First-principles data

A surface Si atom (bonded to 3 N, and to O of the adsorbate; 0.3 Å below the adsorbate-free surface's top heavy atom) beside reacted acetic acid (split into C2H3O (on N and Si) and OH (on Si)) on clean β-Si3N4(0001) surface (adsorbed at an areal density of 0.67/nm²) was studied in r2SCAN+rVV10 (remark: the surface is metastable, as it has a lower form; other products may be lower), where its shortest bond length Si-N equals 1.62 Å, its longest bond length Si-N equals 1.79 Å and its bond length Si-O (to the adsorbate) equals 1.73 Å.